| Crystal | Space group | System | Functional | Result |
|---|---|---|---|---|
| Pt$_{9}$AuSn$_{2}$ | No. 123 | +2% biaxial strain in the (001) plane | PET-OMat-S (machine-learned potential) | E$_{strained}$ − E$_{unstrained}$ 4.724 meV/atom; mean in-plane stress (negative in compression) 2.159 GPa |
| Pb4SnS3Se2 | I4/mmm | +3.6% biaxial strain in the (110) plane | DFT-PBEsol | E$_{strained}$ − E$_{unstrained}$ 27.58 meV/atom; mean in-plane stress (negative in compression) 4.180 GPa |
| CdHg$_{3}$Zn$_{4}$Se$_{8}$ | No. 156 | +0.8% biaxial strain in the (10-10) plane | Stillinger-Weber (force field) | E$_{strained}$ − E$_{unstrained}$ 0.984 meV/atom; mean in-plane stress (negative in compression) 0.780 GPa |
| NbAs$_{2}$ | No. 12 | -1% biaxial strain in the (100) plane | SevenNet-l3i5+D3(BJ) (machine-learned potential) | E$_{strained}$ − E$_{unstrained}$ 2.198 meV/atom; mean in-plane stress (negative in compression) -2.021 GPa |
| HfZrMo$_{4}$O$_{16}$ | No. 6 | +1.6% biaxial strain in the (001) plane | PET-OMAD-S (machine-learned potential) | E$_{strained}$ − E$_{unstrained}$ 2.956 meV/atom; mean in-plane stress (negative in compression) 1.566 GPa |
| Ba$_{2}$AgSbO$_{6}$ | No. 87 | -2.4% uniaxial strain along [001] | SevenNet-0+D3(BJ) (machine-learned potential) | E$_{strained}$ − E$_{unstrained}$ 2.088 meV/atom; uniaxial tensile stress (negative in compression) -1.824 GPa |
| W$_{7}$Co$_{6}$ | No. 166 | -2.4% biaxial strain in the (10-10) plane | EAM (force field) | E$_{strained}$ − E$_{unstrained}$ 19.64 meV/atom; mean in-plane stress (negative in compression) -9.543 GPa |
| SrSb4O6Br2 | I4/mmm | -0.75% biaxial strain in the (001) plane | SevenNet-l3i5+D3(BJ) (machine-learned potential) | E$_{strained}$ − E$_{unstrained}$ 0.963 meV/atom; mean in-plane stress (negative in compression) -1.180 GPa |